Simulation summary

rhodium orthovanadate(2 0 1) surface (space group Cmcm)
functional: r2SCAN+U
surface energy per unit area: 1.39 J/m^2

Sc$_2$Se$_4$Zn(0 0 1) surface (space group Pnma)
functional: r²SCAN
surface energy per unit area: 0.59 J/m^2

3R-molybdenum(IV) sulfide(0001) surface (space group R3m)
functional: r2SCAN+rVV10
surface energy per unit area: 0.19 J/m^2

YRh5 (space group P6/mmm), (11-21) surface
functional: r²SCAN
surface energy per unit area: 1.92 J/m^2

C$_{12}$CuN$_{12}$Na$_{11}$O$_{12}$(1 1 1) surface (space group C2)
functional: r²SCAN
surface energy per unit area: 0.34 J/m^2

As$_3$SbSi$_3$(1 0 0) surface (space group C2/m)
functional: r2SCAN+D4
surface energy per unit area: 0.14 J/m^2

BaCdSe$_2$(1 0 0) surface (space group Pnma)
functional: r²SCAN
surface energy per unit area: 0.50 J/m^2

Sr6MgTh6F30 (space group R-3), (13-41) surface
functional: r2SCAN+rVV10
remark: may be polar
surface energy per unit area: 0.65 J/m^2

Re$_3$TaZr$_2$(0001) surface (space group R$\bar{3}$m)
functional: r²SCAN
surface energy per unit area: 2.95 J/m^2

As$_2$Ca$_6$Cd$_2$S$_5$(0 1 0) surface (space group Cmmm)
functional: r²SCAN
surface energy per unit area: 0.33 J/m^2

Mg$_7$MoSb$_{16}$Sn$_8$(2 1 0) surface (space group P$\bar{4}$)
functional: r2SCAN+rVV10
surface energy per unit area: 0.64 J/m^2

NaNbTe2 (space group P63/mmc), (10-13) surface
functional: r²SCAN
remark: perhaps lowered by a distortion
surface energy per unit area: 0.53 J/m^2

Ag2CdSiTeSe3 (space group Cm), (001) surface
functional: r2SCAN+rVV10
remark: may be polar
surface energy per unit area: 0.88 J/m^2

Zn8TlAl7As8S8 (space group R3m), (01-15) surface
functional: r²SCAN
remark: may be polar
surface energy per unit area: 0.78 J/m^2

NiB (space group I41/amd), (001) surface, no spin
functional: r²SCAN
surface energy per unit area: 1.98 J/m^2

lead metaborate(1 0 1) surface (space group P2$_1$/c)
functional: r²SCAN
surface energy per unit area: 0.46 J/m^2

FeN$_5$NiTh$_3$(3 1 0) surface (space group C2/m)
functional: r2SCAN+rVV10
surface energy per unit area: 1.94 J/m^2

BeCo$_2$W(3 3 1) surface (space group Fm$\bar{3}$m)
functional: r²SCAN
surface energy per unit area: 3.21 J/m^2

Hf2Ru5Ga2 (space group P-3m1), (01-16) surface
functional: r²SCAN
surface energy per unit area: 2.16 J/m^2

Ga$_2$S$_3$SeSr(2 1 1) surface (space group Fddd)
functional: r²SCAN
surface energy per unit area: 0.47 J/m^2

Ni$_5$Zn$_8$(1 0 0) surface (space group I$\bar{4}$3m), treated as non-magnetic
functional: r²SCAN
surface energy per unit area: 1.64 J/m^2

N$_4$NaTaTi$_2$(01$\bar{1}$8) surface (space group R3m)
functional: r²SCAN
surface energy per unit area: 1.14 J/m^2

As$_7$CGeIn$_7$S$_{32}$(1 1 1) surface (space group P1)
functional: r2SCAN+rVV10
remark: may be polar
surface energy per unit area: 0.47 J/m^2

As$_3$Cu$_2$ScTi(01$\bar{1}$8) surface (space group R3m)
functional: r²SCAN
surface energy per unit area: 0.69 J/m^2

CsSr2LaMg8Al8N16 (space group I4/m), (210) surface
functional: r²SCAN
surface energy per unit area: 1.31 J/m^2

Rb17CuC18O18N18 (space group C2), (20-1) surface
functional: r²SCAN
surface energy per unit area: 0.26 J/m^2

Na3Ge5TaO14 (space group P321), (11-21) surface
functional: r²SCAN
remark: may be polar
surface energy per unit area: 1.05 J/m^2

Sr4LaAsSe4 (space group I4/mmm), (110) surface
functional: r2SCAN+rVV10
surface energy per unit area: 0.56 J/m^2

F$_{24}$K$_4$RuSb$_3$(1 1 2) surface (space group Pmmm)
functional: r²SCAN
surface energy per unit area: 0.12 J/m^2

RhSn4 (space group I41/acd), (112) surface
functional: r²SCAN
surface energy per unit area: 0.67 J/m^2

Ce2Y2O7 (space group Fd-3m), (100) surface
functional: r2SCAN+rVV10
surface energy per unit area: 1.84 J/m^2

GaN$_2$Y(1 1 0) surface (space group Pna2$_1$)
functional: r²SCAN
surface energy per unit area: 1.44 J/m^2